1. TaWS8 (P422): LDA enthalpy of formation -0.62 eV/atom
2. Nb2SSe2Te (P3m1): PBE+D3(BJ) enthalpy of formation -0.82 eV/atom
3. CoCuNiPt (P4mm), on the lattice of CoPtPdNi: PBE mean density of states in a window of roughly ±0.2 eV centred on EF 1.103 states/eV per atom, mean Fermi speed 2.822 10⁵ m/s, spin polarization around the Fermi energy -59.19 %, maximum local spin moment 1.844 μB, unscreened plasma energy averaged over polarisation directions 5.451 eV, in-plane Drude plasma frequency 5.728 eV
4. GaO7Sr3V (I4mm): PBE+U calculated band gap on the k-point mesh, which may exceed the true gap (0 if below 0.1 eV) 0.00 eV